First-principles data

monoclinic Rb2Sr2TeO6 [C2/m] by r²SCAN => cell volume per atom 19 Å³/atom
monoclinic Ag4Au3Sn2 [C2/m] by r²SCAN => 450 nm reflectance 67 %, 550 nm reflectance 74 %, 633 nm reflectance 77 %, 650 nm reflectance 77 %